According to PBEsol+SOC, V₃Se₂S₂ (Cm, #8) has a density of states N(E) averaged over approximately EF ± 0.4 eV of 0.588 states/eV per atom, a maximum local spin moment of 1.754 μ_B and a maximum absolute local orbital moment of 0.021 μ_B.
According to PBEsol, rock-salt ZnO has a vL (polycrystal) of 6.338 km s⁻¹, a transverse acoustic velocity vT in polycrystalline form of 3.167 km s⁻¹ and a Debye temperature (elastic) of 494.9 K. Measurements on ZnO (P63mc) find a transverse speed of sound of 2.86 km/s (298 K). Measurements on ZnO (hexagonal, point group 6mm, P63mc) find a longitudinal speed of sound of 6400 m/s (single crystal, extensional mode). Measurements on ZnO (wurtzite, P63mc) find a Debye temperature of 400 K (300 K).
At the HSE06 level, a neutral Ta vacancy in La2TaN3O (Immm) (35-atom cell) shows a computed max. energy gap near EF of 0.562 eV, a computed highest occupied to lowest unoccupied eigenvalue gap of 0.152 eV, a net spin magnetization integrated over the cell of 1 μ_B and a maximum local spin moment of 0.749 μ_B.
According to SG4, the (11-20) surface of β-SrCN2 (R-3m) (7.9 Å film) has an EA of 1.32 eV.
At the HSE06 level, the neutral zirconium vacancy in Sc₃ZrN₄ (Cmmm, #65) (32-atom supercell) shows a density of states N(E) averaged over approximately EF ± 0.4 eV of 0.001 states/eV per atom.
At the PBEsol level, a substitutional zirconium impurity at the tantalum site (site 2 of 3) in Ta₃MnGa₂C₂ (P3m1, #156) (1 out of 12) shows a density of states N(E) averaged over approximately EF ± 0.4 eV of 0.468 states/eV per atom, a spin polarisation near the Fermi level of -4.43 %, a net spin magnetization integrated over the cell of 4.537 μ_B and a maximum local spin moment of 1.174 μ_B.
At the r2SCAN+SOC level, the (101) face of AuAg₂S₂ (I4/mmm, #139) (film 10.8 angstroms in thickness) shows a computed Eg of 0.00 eV.
According to HSE06, the neutral scandium vacancy in LaScNi₂Ga₂ (P3̄m1, #164) (24-atom supercell, referenced to the pure elements) (remark: doubtful: it includes the strain energy of another functional's geometry) has an E_form of 2.80 eV.
According to r2SCAN+rVV10, F substituting for Cl (site 3 of 3) in ReCl3 (R-3m) (1 in 18) has a lattice parameter along the a axis of 10.24 Å, a unit-cell parameter c of 19.94 Å, a mean dopant–neighbour distance over the 2 closest atoms of 2.082 Å and a ΔV/V (per-atom volumes) of -1.719 %.
According to TASK, the (100) face of Mg₂TaN₃ (Cmc2₁, #36) (film 10.1 angstroms in thickness) has a computed Eg of 3.91 eV.
At the rMGGAC level, the (110) surface of Mg2HfO4 (C2/m) (12.6 Å film) shows a computed min. direct gap of 3.967 eV.
According to MS0, the (112̄0) face of BaAgSi (P6₃/mmc, #194) (film 4.4 angstroms in thickness) has a workfunction of 2.78 eV.
At the r2SCAN+D3(BJ) level, a freestanding sheet of ordered InSe₀.₇₅S₀.₂₅ (Pm, #6) (layer count 1) (remark: doubtful) shows an EA of 4.27 eV.
At the TM level, a neutral cadmium-on-zinc antisite in ordered Cd₀.₅Zn₀.₅Se (I4̄2d, #122) (32-atom supercell, referenced to the pure elements) (remark: doubtful: it includes the strain energy of another functional's geometry) shows an E_form of 0.17 eV.
According to BLYP, the (010) surface of PtPdIn (C2/m) (4.1 Å film) (remark: doubtful: it includes the strain energy of another functional's geometry) has a surface energy per unit area of 0.78 J m⁻².
According to LDA, the (010) face of Ga₄N₂PAs (Cm, #8) (film 7.1 angstroms in thickness) has a computed Eg of 0.83 eV.